Calculated properties

Calculations on Sr(HSeO$_3$)$_2$ (strontium hydrogen selenite) [#2] with r2SCAN+rVV10 shifted to the HSE06 gap yield a zero-frequency electronic refractive index of 1.76, an optical permittivity ε$_{opt}$ of 3.11, a 589 nm refractive index of 1.79, an optical anisotropy Δn in the long-wavelength limit of 0.140, a birefringence at a wavelength of 589 nm of 0.149 and an Abbe number (ν$_d$) of 41. With r2SCAN shifted to the HSE06 gap, we obtain for the Ta-Mn-Co-Al compound TaMnCoAl [#216] a zero-frequency electronic refractive index of 4.68, an optical permittivity ε$_{opt}$ of 21.9, a 589 nm refractive index of 6.33, a direct optical absorption onset E$_{onset}$ at 1 μm⁻¹ of 1.58 eV, a calculated absorption onset relative to the band gap of 0.08 eV and a direct optical absorption onset E$_{onset}$ at 10 μm⁻¹ of 1.79 eV. With r2SCAN shifted to the HSE06 gap, we obtain for NaZn$_4$P$_3$ (sodium zinc phosphide) [#166] a zero-frequency electronic refractive index of 3.10, an optical permittivity ε$_{opt}$ of 9.62, a 589 nm refractive index of 3.66, an optical anisotropy Δn in the long-wavelength limit of 0.145, a birefringence at a wavelength of 589 nm of 0.237 and a direct optical absorption onset E$_{onset}$ at 1 μm⁻¹ of 2.19 eV. With r2SCAN shifted to the HSE06 gap, we obtain for NaTlZn$_2$F$_6$ (sodium thallium zinc fluoride) [#123] a zero-frequency electronic refractive index of 1.65, an optical permittivity ε$_{opt}$ of 2.74, a 589 nm refractive index of 1.68, an optical anisotropy Δn in the long-wavelength limit of 0.009, a birefringence at a wavelength of 589 nm of 0.011 and an Abbe number (ν$_d$) of 40. With r2SCAN+rVV10 shifted to the HSE06 gap, we obtain for NpO$_2$Br [#11] a zero-frequency electronic refractive index of 2.29, an optical permittivity ε$_{opt}$ of 5.24, a 589 nm refractive index of 2.48, an optical anisotropy Δn in the long-wavelength limit of 0.158, a birefringence at a wavelength of 589 nm of 0.243 and a direct optical absorption onset E$_{onset}$ at 1 μm⁻¹ of 2.55 eV. With r2SCAN+rVV10 shifted to the HSE06 gap, we obtain for C$_{17}$H$_{17}$BrN$_2$ [#2] a zero-frequency electronic refractive index of 1.80, an optical permittivity ε$_{opt}$ of 3.22, a 589 nm refractive index of 1.84, an optical anisotropy Δn in the long-wavelength limit of 0.096, a birefringence at a wavelength of 589 nm of 0.105 and an Abbe number (ν$_d$) of 25. With r2SCAN+U shifted to the HSE06 gap, we obtain for CrVO$_4$ (chromium vanadate) [#74] a zero-frequency electronic refractive index of 2.53, an optical permittivity ε$_{opt}$ of 6.39, a 589 nm refractive index of 2.73, an optical anisotropy Δn in the long-wavelength limit of 0.299, a birefringence at a wavelength of 589 nm of 0.390 and a direct optical absorption onset E$_{onset}$ at 1 μm⁻¹ of 2.62 eV. With r2SCAN+U shifted to the HSE06 gap, we obtain for Sr5La3Mn4W4O24 [P1] a zero-frequency electronic refractive index of 2.26, an optical permittivity ε$_{opt}$ of 5.09, a 589 nm refractive index of 2.26, an optical anisotropy Δn in the long-wavelength limit of 0.027, a birefringence at a wavelength of 589 nm of 0.174 and a direct optical absorption onset E$_{onset}$ at 1 μm⁻¹ of 1.43 eV. With r2SCAN+rVV10 shifted to the HSE06 gap, we obtain for CsKSnS$_3$ (cesium potassium tin sulfide) [#12] a zero-frequency electronic refractive index of 1.99, an optical permittivity ε$_{opt}$ of 3.95, a 589 nm refractive index of 2.07, an optical anisotropy Δn in the long-wavelength limit of 0.105, a birefringence at a wavelength of 589 nm of 0.120 and an Abbe number (ν$_d$) of 17. With r2SCAN+rVV10 shifted to the HSE06 gap, we obtain for AgK$_2$PS$_4$ [#2] a zero-frequency electronic refractive index of 2.08, an optical permittivity ε$_{opt}$ of 4.32, a 589 nm refractive index of 2.16, an optical anisotropy Δn in the long-wavelength limit of 0.068, a birefringence at a wavelength of 589 nm of 0.082 and an Abbe number (ν$_d$) of 19. Calculations on Rb4SeS [P4/mmm] with r2SCAN+rVV10 shifted to the HSE06 gap yield a zero-frequency electronic refractive index of 1.80, an optical permittivity ε$_{opt}$ of 3.24, a 589 nm refractive index of 1.88, an optical anisotropy Δn in the long-wavelength limit of 0.001, a birefringence at a wavelength of 589 nm of 0.002 and an Abbe number (ν$_d$) of 12. Calculations on NaRaH$_3$ (sodium radium hydride) [#221] with r2SCAN shifted to the HSE06 gap yield a zero-frequency electronic refractive index of 1.96, an optical permittivity ε$_{opt}$ of 3.82, a 589 nm refractive index of 2.03, an Abbe number (ν$_d$) of 16, a direct optical absorption onset E$_{onset}$ at 1 μm⁻¹ of 3.95 eV and a calculated absorption onset relative to the band gap of 0.76 eV. With r2SCAN+rVV10 shifted to the HSE06 gap, we obtain for Sr$_2$ZnBiAs (strontium zinc bismuth arsenide) [#36] a zero-frequency electronic refractive index of 3.17, an optical permittivity ε$_{opt}$ of 10.1, a 589 nm refractive index of 3.95, an optical anisotropy Δn in the long-wavelength limit of 0.391, a birefringence at a wavelength of 589 nm of 0.278 and a direct optical absorption onset E$_{onset}$ at 1 μm⁻¹ of 1.46 eV. Calculations on BaGeAs$_2$O$_8$ [#12] with r2SCAN shifted to the HSE06 gap yield a zero-frequency electronic refractive index of 1.75, an optical permittivity ε$_{opt}$ of 3.05, a 589 nm refractive index of 1.77, an optical anisotropy Δn in the long-wavelength limit of 0.049, a birefringence at a wavelength of 589 nm of 0.050 and an Abbe number (ν$_d$) of 53. With r2SCAN+rVV10 shifted to the HSE06 gap, we obtain for NH$_4$HPO$_3$F [#2] a zero-frequency electronic refractive index of 1.51, an optical permittivity ε$_{opt}$ of 2.27, a 589 nm refractive index of 1.52, an optical anisotropy Δn in the long-wavelength limit of 0.056, a birefringence at a wavelength of 589 nm of 0.058 and an Abbe number (ν$_d$) of 91. With r2SCAN+rVV10 shifted to the HSE06 gap, we obtain for MnC₆O₂N₆H₈ [C2/m, #12] a zero-frequency electronic refractive index of 1.62, an optical permittivity ε$_{opt}$ of 2.64, a 589 nm refractive index of 1.65, an optical anisotropy Δn in the long-wavelength limit of 0.386, a birefringence at a wavelength of 589 nm of 0.411 and an Abbe number (ν$_d$) of 45. With r2SCAN+rVV10 shifted to the HSE06 gap, we obtain for C$_{12}$H$_{11}$N$_3$O$_3$ [#2] a zero-frequency electronic refractive index of 1.83, an optical permittivity ε$_{opt}$ of 3.36, a 589 nm refractive index of 1.91, an optical anisotropy Δn in the long-wavelength limit of 0.496, a birefringence at a wavelength of 589 nm of 0.609 and an Abbe number (ν$_d$) of 14. Calculations on C$_{10}$H$_{14}$CoN$_8$O$_2$ [#2] with r2SCAN+rVV10 shifted to the HSE06 gap yield a zero-frequency electronic refractive index of 1.64, an optical permittivity ε$_{opt}$ of 2.69, a 589 nm refractive index of 1.66, an optical anisotropy Δn in the long-wavelength limit of 0.248, a birefringence at a wavelength of 589 nm of 0.264 and an Abbe number (ν$_d$) of 49. Calculations on Rb$_4$La$_3$BiS$_8$ (rubidium lanthanum bismuth sulfide) [#166] with r2SCAN shifted to the HSE06 gap+SOC yield a zero-frequency electronic refractive index of 2.28, an optical permittivity ε$_{opt}$ of 5.18, a 589 nm refractive index of 2.44, an optical anisotropy Δn in the long-wavelength limit of 0.152, a birefringence at a wavelength of 589 nm of 0.210 and an Abbe number (ν$_d$) of 8.7. Calculations on GaCu$_2$DySr$_2$O$_7$ [#46] with r2SCAN shifted to the HSE06 gap yield a zero-frequency electronic refractive index of 2.11, an optical permittivity ε$_{opt}$ of 4.44, a 589 nm refractive index of 2.23, an optical anisotropy Δn in the long-wavelength limit of 0.314, a birefringence at a wavelength of 589 nm of 0.439 and an Abbe number (ν$_d$) of 10. Calculations on spinel SnInCuS$_4$ [#74] with r2SCAN shifted to the HSE06 gap yield a zero-frequency electronic refractive index of 2.84, an optical permittivity ε$_{opt}$ of 8.04, a 589 nm refractive index of 3.08, an optical anisotropy Δn in the long-wavelength limit of 0.064, a birefringence at a wavelength of 589 nm of 0.032 and a direct optical absorption onset E$_{onset}$ at 1 μm⁻¹ of 1.51 eV. Calculations on K$_2$CoF$_5$ (potassium cobalt fluoride) [#47] with r2SCAN+U shifted to the HSE06 gap yield a zero-frequency electronic refractive index of 1.45, an optical permittivity ε$_{opt}$ of 2.11, a 589 nm refractive index of 1.47, an optical anisotropy Δn in the long-wavelength limit of 0.029, a birefringence at a wavelength of 589 nm of 0.033 and an Abbe number (ν$_d$) of 35. With r2SCAN shifted to the HSE06 gap, we obtain for EuB2S4 [P21/c] a zero-frequency electronic refractive index of 2.22, an optical permittivity ε$_{opt}$ of 4.95, a 589 nm refractive index of 2.31, an optical anisotropy Δn in the long-wavelength limit of 0.043, a birefringence at a wavelength of 589 nm of 0.048 and an Abbe number (ν$_d$) of 17. Calculations on OsTl$_2$Cl$_2$F$_4$ [#12] with r2SCAN shifted to the HSE06 gap yield a zero-frequency electronic refractive index of 1.84, an optical permittivity ε$_{opt}$ of 3.40, a 589 nm refractive index of 1.81, an optical anisotropy Δn in the long-wavelength limit of 0.072, a birefringence at a wavelength of 589 nm of 0.189 and a direct optical absorption onset E$_{onset}$ at 1 μm⁻¹ of 1.90 eV.